Calculated properties

We ran HSE06 on Be2AsN3 (space group Cmc21) and found that its calculated electronic band gap is 5.18 eV.

When the (111) surface of Mg₄ThTi₅O₁₆ (space group Cm, No. 8) is calculated with r2SCAN, the γ_surf is 0.93 J m-2.

When ordered Hg₀.₅Cd₁.₅AsBr (space group Pmma, No. 51) is calculated with r2SCAN, the net spin moment is 0.00 Bohr magnetons per atom.

When the (110) surface of Tl2MgTe2 (space group Ibam) is calculated with r2SCAN, the γ_surf is 0.21 J m-2.